Simulation summary

formula  space group  method  density [g/cm³]  energy above competing phases [meV/atom]  cohesive energy [eV/atom]
Cs$_9$Sb$_2$I$_3$  P$\bar{3}$m1  r2SCAN+rVV10  3.11  318  2.00